Calculated properties

At the r²SCAN level, Na3TiOF5 [P2_1] shows a calculated band gap of 4.64 eV.
According to r2SCAN+rVV10, BBO [C2] (remark: without LO-TO splitting) has a highest zone-center phonon of 1465 cm-1.
At the HSE level, SrMg2F6 [Fm-3m] shows a calculated band gap of 9.25 eV.
At the r²SCAN level, NaCaAs [P-62m] shows a volume of 24.2 Å³/atom.
At the HSE level, BaPdO2 [Cmcm] shows a calculated least direct gap of 3.76 eV.
According to HSE, β-lanthanum scandium borate [R32] has a calculated band gap of 6.38 eV.
According to PET-OMAD, anharmonic (SCPH), static frequency at 300 K (on a structure that the potential relaxed and DFT didn't), CaAgSb [P6_3mc] (temperature: 300) has a static frequency of the lowest optical mode at Γ at 300 K by SCPH in a learned potential of 65 cm⁻¹.
According to r²SCAN, 1T-vanadium disulfide [P-3m1] (species: O2) has an energy given off on taking up O2 of 4.97 eV per molecule and a mass that the first step takes up as O2 of 12.2 %.
At the r²SCAN level, Cu2SiSeS2 [Imm2] shows a density-of-states mass of the electrons of 0.841 mₑ, an electron mass in the lightest direction of 0.159 mₑ, an electron mass in the heaviest direction of 1.59 mₑ, an electrons' distance to the next band at their edge of 1.81 eV, a density-of-states mass of the holes of 2.083 mₑ and a hole mass in the lightest direction of 0.375 mₑ.
According to r2SCAN+rVV10, Li4OsH6 [R-3c] has a magnetic moment of 0.00 μB/atom.
At the r²SCAN level, V2Mn3Si2 [Immm] shows a formation energy of -0.20 eV/atom.
According to rev-vdW-DF2, PbSn3Se2S2 [Pm] has a density of 6.18 g/cm³ and an energy above competing phases of 21 meV/atom.
According to r²SCAN, Li2RhGe [F-43m] has a magnetic moment of 0.00 μB/atom.
According to GGA-PBEsol, Sc2MoReC4 [P-6m2] has a magnetic moment of 0.00 μB/atom.
At the r2SCAN+rVV10 level, Nd4N3S [Pm-3m] shows a formation energy of -1.68 eV/atom.
At the GGA-PBEsol level, PtGa [Pnma] shows a volume of 16.2 Å³/atom.